DFT results

Calculations on the (Si(Hf) + C(O)) complex in HfO2 (space group Pca21, No. 29) (charge +4, at a 4-fold site of O, C1 symmetry, local vibrational mode: the 3rd highest of 5) with r2SCAN yield a modal KE fraction (O neighbour, 1.66 Å from defect Si) of 0.47, a kinetic energy distribution (KED) fraction for the Si atom in the defect of 0.35 and a modal KE fraction (O neighbour, 1.68 Å from defect Si) of 0.10.